Simulation summary

r²SCAN on HSE06 geometries gives a carbon divacancy (VC–VC) in 4H-silicon carbide (4H polytype, charge -1, spin 1/2, on the quasi-cubic site of C and the quasi-cubic site of C, about C1 symmetry, nucleus: C with 4 Si at 1.86 to 1.89 Å, 4.79 Å from the atom with the most spin) (remark: in a test radical the isotropic part was over 25% off the all-electron value) a ¹³C isotropic hyperfine parameter a_iso of 23.6 MHz and an axial component b of the carbon-13 hyperfine tensor (A∥ = a + 2b) of 2.61 MHz.

ωB97M-V//r²SCAN+rVV10 predicts that the etch step *Hf + *OH + HCl(g) → *Hf-Cl + H2O(g) (HCl turning OH into H2O) on aminated (001) monoclinic HfO2 covered by 3.8 bridging NH2 and 3.8 bridging OH per square nanometre (in-plane supercell area: 1.06 nm2) (remark: not checked against measurements; other bonds change too; the surface is metastable, as it has a lower form) has a reverse reaction barrier with the products still adsorbed of 1.41 eV and an overall activation energy with desorption included, taken as the largest climb from any state to a later one of 2.28 eV.

r²SCAN+rVV10 gives a metal-ferroelectric-metal stack of (001)-oriented P4mm KNbO3 and Ag(001) electrodes at zero bias (16 cation planes thick, ending in NbO2 below and KO above, fcc Ag strained to fit the film, abrupt single-domain model, polarized toward the top interface, reached by spontaneous reversal from the opposite polarity, at the interface that the polarization points away from) (remark: not checked against measurements) an interplanar distance from the film's interfacial cation layer to the nearest electrode plane of 2.71 Å, an intralayer buckling of the electrode's 1st layer of 0.00 Å, an areal charge density σ of the nearer electrode half from Bader analysis of 0.73 e/nm², a ⟨q_Bader⟩ of the film's outermost O atoms of -1.21 e and a maximum height of the film's O atoms above its outermost cation plane of 0.25 Å.

rev-vdW-DF2//r²SCAN+rVV10 gives the reaction MoO2Cl2 → MoO2Cl* + Cl* at a full inhibitor layer of bis(dimethylamino)dimethylsilane (bound by SiMe2(NMe2)2 → SiC6H17N2* + ½ H2; 2.0 per nm²) on clean Mo(110) (1.54 nm² periodic slab model) (remark: not checked against measurements; the inhibitors move aside, over an unknown barrier) an E(adsorbed products) − E(separated reactants) of -4.38 eV.